Simulation summary

When Cd substituting for In in InAl5PAs5 (P3m1) (1 in 4) is calculated with DFT (PBEsol), the ΔE_sub is 0.5 eV.
We ran hybrid DFT (HSE06) on the point defect Hf_Zr (14-fold site) in ZrCoSi2 (Immm, no. 71) (site fraction 1/8) and found that its ΔE_sub is 0.3 eV.
We ran MACE-MPA-0+D3(BJ) (machine-learned potential) on the point defect Te_Lu in M-type LuTaO4 (site fraction 1/4) and found that its ΔE_sub is 8.4 eV.
We ran DFT (r2SCAN) on the point defect Au_Mn in thortveitite-type Mn2P2O7 (site fraction 1/8) (remark: not the ground state) and found that its ΔE_sub is 5.3 eV.
We ran MACE-MPA-0 (machine-learned potential) on Pt substituting for Cu in La2Ni3CuAs4 (P-4m2) (1 in 4) and found that its ΔE_sub is -0.5 eV.
When the point defect Al_W in β-WP2 (site fraction 1/12) is calculated with DFT (PBEsol), the ΔE_sub is 2.1 eV.
When the point defect Ca_Na in CsNa2H3 (Immm, no. 71) (site fraction 1/18) is calculated with mBEEF (remark: doubtful: it includes the strain energy of another functional's geometry), the ΔE_sub is 0.8 eV.
We ran MS-PBEl on Pt substituting for Co (site 1 of 3) in La2Co5B4 (Fmmm) (1 in 15) (remark: doubtful: it includes the strain energy of another functional's geometry) and found that its ΔE_sub is -0.8 eV.
We ran rVV10 on the point defect Se_S in KN2O2SF5 (P2_1/m, no. 11) (site fraction 1/4) and found that its ΔE_sub is 0.4 eV.
When the point defect Ge_Al in NbWAlC (P-3m1, no. 164) (site fraction 1/8) is calculated with DFT (r2SCAN), the ΔE_sub is 0.7 eV.
We ran r2SCAN-L on Lu substituting for La (next to 10 Ge and 2 Pt) in La2PtGe3 (Pmm2) (1 in 8) (remark: doubtful: it includes the strain energy of another functional's geometry) and found that its ΔE_sub is 1.0 eV.
When the point defect Fe_Co in Nb2CoNi3 (P6_3/mmc, no. 194) (site fraction 1/6) is calculated with PET-OMat-S (machine-learned potential), the ΔE_sub is 0.0 eV.
We ran MACE-MPA-0 (machine-learned potential) on the point defect Bi_Sr in LiSrP (P-6m2, no. 187) (site fraction 1/8) and found that its ΔE_sub is 2.1 eV.
When Zr substituting for Y in MgY2Rh4P3 (C222) (1 in 6) is calculated with PET-OMAD-S (machine-learned potential), the ΔE_sub is 0.6 eV.
When the point defect Cr_Mn (next to 4 Fe, 4 Mn and 4 Ni) in Mn3Fe3PtNi (P4mm, no. 99) (site fraction 1/12) is calculated with DFT (r2SCAN) (remark: doubtful: the cells may be in different spin or electronic states, so their differences needn't come from the stated change), the ΔE_sub is -1.8 eV.
We ran DFT (PBEsol) on the point defect Li_Ru in L12 NbRu3 (site fraction 1/24) and found that its ΔE_sub is 0.9 eV.